First-principles data

r2SCAN predicts that Pt₄La₂B [P2₁/m] has a plasma frequency of 3.42 eV, a Fermi-surface rms average of v_F of 5.20 ×10⁵ m/s, a resistivity–mean free path product (ρλ) of 23.5 ×10⁻¹⁶ Ω m², a smallest intraband plasma frequency of 1.81 eV, a maximum plasma frequency of 3.99 eV and a figure of merit ρλ along the optimal transport axis of 16.7 ×10⁻¹⁶ Ω m².
r2SCAN predicts that InAg₂Sr₂ [C2/c] has a plasma frequency of 2.90 eV, a Fermi-surface rms average of v_F of 3.80 ×10⁵ m/s, a resistivity–mean free path product (ρλ) of 24.6 ×10⁻¹⁶ Ω m², a smallest intraband plasma frequency of 2.59 eV, a maximum plasma frequency of 3.28 eV and a figure of merit ρλ along the optimal transport axis of 20.6 ×10⁻¹⁶ Ω m².
r2SCAN gives Cr₄TaZr [F4̄3m] a plasma frequency of 4.45 eV, a Fermi-surface rms average of v_F of 4.50 ×10⁵ m/s and a resistivity–mean free path product (ρλ) of 11.5 ×10⁻¹⁶ Ω m².
r2SCAN gives Ga₄PdRh₃La₂ [P4̄m2] a plasma frequency of 3.88 eV, a Fermi-surface rms average of v_F of 4.53 ×10⁵ m/s, a resistivity–mean free path product (ρλ) of 15.6 ×10⁻¹⁶ Ω m², a smallest intraband plasma frequency of 2.88 eV, a maximum plasma frequency of 4.29 eV and a figure of merit ρλ along the optimal transport axis of 12.6 ×10⁻¹⁶ Ω m².
r2SCAN gives Y3Al2Sn4 [C2/m] a plasma frequency of 2.98 eV, a Fermi-surface rms average of v_F of 4.99 ×10⁵ m/s, a resistivity–mean free path product (ρλ) of 29.5 ×10⁻¹⁶ Ω m², a smallest intraband plasma frequency of 2.66 eV, a maximum plasma frequency of 3.42 eV and a figure of merit ρλ along the optimal transport axis of 24.0 ×10⁻¹⁶ Ω m².
r2SCAN predicts that InPd₂Zr₂ [P4/mbm] has a plasma frequency of 3.50 eV, a Fermi-surface rms average of v_F of 4.14 ×10⁵ m/s, a resistivity–mean free path product (ρλ) of 17.4 ×10⁻¹⁶ Ω m², a smallest intraband plasma frequency of 2.43 eV, a maximum plasma frequency of 4.99 eV and a figure of merit ρλ along the optimal transport axis of 9.00 ×10⁻¹⁶ Ω m².
r2SCAN+rVV10 gives Y₅Si₂Te₂ [Cmce] a plasma frequency of 2.05 eV, a Fermi-surface rms average of v_F of 2.63 ×10⁵ m/s, a resistivity–mean free path product (ρλ) of 33.3 ×10⁻¹⁶ Ω m², a smallest intraband plasma frequency of 1.82 eV, a maximum plasma frequency of 2.23 eV and a figure of merit ρλ along the optimal transport axis of 29.4 ×10⁻¹⁶ Ω m².
r2SCAN predicts that Np₂MnNiS₅ [Cmc2₁] has a plasma frequency of 0.51 eV, a Fermi-surface rms average of v_F of 0.79 ×10⁵ m/s, a resistivity–mean free path product (ρλ) of 166 ×10⁻¹⁶ Ω m², a smallest intraband plasma frequency of 0.43 eV, a maximum plasma frequency of 0.62 eV and a figure of merit ρλ along the optimal transport axis of 113 ×10⁻¹⁶ Ω m².
r2SCAN predicts that ZrScB₂₄ [R3̄m] has a plasma frequency of 5.23 eV, a Fermi-surface rms average of v_F of 9.64 ×10⁵ m/s, a resistivity–mean free path product (ρλ) of 17.6 ×10⁻¹⁶ Ω m², a smallest intraband plasma frequency of 4.75 eV, a maximum plasma frequency of 5.46 eV and a figure of merit ρλ along the optimal transport axis of 16.3 ×10⁻¹⁶ Ω m².
r2SCAN predicts that InMn₄CuSe₈ [F4̄3m] has a plasma frequency of 2.33 eV, a Fermi-surface rms average of v_F of 3.46 ×10⁵ m/s, a resistivity–mean free path product (ρλ) of 33.2 ×10⁻¹⁶ Ω m² and a transport spin polarisation of 99 %.
r2SCAN predicts that Ti₆C₅O [C2/m] has a plasma frequency of 4.55 eV, a Fermi-surface rms average of v_F of 5.57 ×10⁵ m/s, a resistivity–mean free path product (ρλ) of 13.6 ×10⁻¹⁶ Ω m², a smallest intraband plasma frequency of 4.43 eV, a maximum plasma frequency of 4.71 eV and a figure of merit ρλ along the optimal transport axis of 12.8 ×10⁻¹⁶ Ω m².
r2SCAN gives PdSc₂ [P6̄2m] a plasma frequency of 2.38 eV, a Fermi-surface rms average of v_F of 1.94 ×10⁵ m/s, a resistivity–mean free path product (ρλ) of 20.0 ×10⁻¹⁶ Ω m², a smallest intraband plasma frequency of 1.56 eV, a maximum plasma frequency of 3.48 eV and a figure of merit ρλ along the optimal transport axis of 11.1 ×10⁻¹⁶ Ω m².
r2SCAN predicts that ZnCuSc [P6̄2m] has a plasma frequency of 4.83 eV, a Fermi-surface rms average of v_F of 4.80 ×10⁵ m/s, a resistivity–mean free path product (ρλ) of 11.0 ×10⁻¹⁶ Ω m², a smallest intraband plasma frequency of 4.25 eV, a maximum plasma frequency of 5.83 eV and a figure of merit ρλ along the optimal transport axis of 6.86 ×10⁻¹⁶ Ω m².
r2SCAN gives Al₂Zn₇ [P3̄1m] a plasma frequency of 9.36 eV, a Fermi-surface rms average of v_F of 13.4 ×10⁵ m/s, a resistivity–mean free path product (ρλ) of 7.99 ×10⁻¹⁶ Ω m², a smallest intraband plasma frequency of 8.67 eV, a maximum plasma frequency of 9.68 eV and a figure of merit ρλ along the optimal transport axis of 7.64 ×10⁻¹⁶ Ω m².
r2SCAN predicts that ScGdGeH [I4/mmm] has a plasma frequency of 2.09 eV, a Fermi-surface rms average of v_F of 3.30 ×10⁵ m/s, a resistivity–mean free path product (ρλ) of 47.4 ×10⁻¹⁶ Ω m², a smallest intraband plasma frequency of 1.70 eV, a maximum plasma frequency of 2.71 eV and a figure of merit ρλ along the optimal transport axis of 38.6 ×10⁻¹⁶ Ω m².
r2SCAN gives AuLa [Cmcm] a plasma frequency of 4.02 eV, a Fermi-surface rms average of v_F of 5.24 ×10⁵ m/s, a resistivity–mean free path product (ρλ) of 17.0 ×10⁻¹⁶ Ω m², a smallest intraband plasma frequency of 3.85 eV, a maximum plasma frequency of 4.22 eV and a figure of merit ρλ along the optimal transport axis of 15.2 ×10⁻¹⁶ Ω m².